Simulation summary

r2SCAN gives antiperovskite Sc3InN (1 1 1) (Pm-3m, cubic) a work function of 4.24 eV.